- Rb4TeSeS4 (Cm): DFT (PBEsol) (remark: doubtful) average high-frequency dielectric constant 5.725, zero-frequency electronic refractive index (directional average) 2.393
- RbAgTiF6 (P312): DD-RSH-CAM calculated minimum vertical band gap 9.126 eV
- Cu2CdGeS2Se2 (Fmm2): PET-MAD-S 1.6 (machine-learned potential) atomic volume 21 A^3/atom
- TaB3 (C2/m), cell parameters taken from VB3: DFT (r2SCAN) electrical resistivity at 300 K 7 μΩ-cm
- Cu5Al (Cmmm): DFT (PBEsol) enthalpy of formation -0.1 eV per atom
- Ti3MoIr2 (Cmmm): N12 enthalpy of formation -0.7 eV per atom
- Ir2ZnZr (I4/mmm): DFT (r2SCAN) a 4.459 angstrom, c-axis lattice parameter 6.296 angstrom, mass per unit volume 14.36 g cm⁻³, nearest-neighbor distance averaged over all atoms 2.729 angstrom, avg. distance from Zr to its 8 NNs 2.729 angstrom
- Hf2N2Se (Immm): DFT (PBEsol) G_H 63.25 GPa, E_Hill 164.4 GPa, Poisson's ratio (Voigt–Reuss–Hill average) 0.300, longitudinal wave velocity of the polycrystalline aggregate 4.955 km s⁻¹, v_t (polycrystal) 2.649 km s⁻¹
- CaLiScIn (F-43m): BEEF-vdW atomic volume 25 A^3/atom
- PbFe2S4 (I4/m): TASK maximum site-projected spin moment 3.632 μB
- B3PAsSb (Imm2): MS0 directional harmonic mean hole mass ⟨1/m_h*⟩⁻¹ 0.261 m_0
- Ni2Ga2Al (P-3m1), +1% biaxial strain in the (0001) plane: DFT (r2SCAN) relative change in the (0001) interplanar spacing -0.380 %
- CaIn2O4 (Fd-3m): SevenNet-l3i5+D3(BJ) (machine-learned potential) (remark: without LO-TO splitting) highest Γ-point phonon frequency 576 cm⁻¹
- perovskite BaSnO3: DFT (PBEsol) G_H 96.32 GPa, E_Hill 238.3 GPa, single-crystal elastic constant C11 284.0 GPa, single-crystal elastic constant C12 84.52 GPa, single-crystal elastic constant C44 94.11 GPa; vs experimental value: shear modulus 99.9 GPa (cubic, ceramic, 298 K, about 95% dense), Young's modulus 244 GPa (cubic, ceramic, 298 K, about 95% dense)
- zinc-blende CdS, uniaxial [001] strain of -1%: DFT (PBEsol) calculated minimum vertical band gap 0.987 eV; vs experimental value: unstrained CdS (sphalerite, F-43m): band gap 2.42 eV (298 K)
- Ta2FeMo2Ni (C2/m): PET-OMat-S (machine-learned potential) G_H 80.22 GPa, E_Hill 213.8 GPa, maximum phonon frequency at Γ (simulation cell) 335.8 cm⁻¹, mixing energy relative to Ta2Fe3Ni and Ta2Mo3Ni in the R-3m structure 23.12 meV atom⁻¹, Poisson's ratio (Voigt–Reuss–Hill average) 0.333, longitudinal wave velocity of the polycrystalline aggregate 5.086 km s⁻¹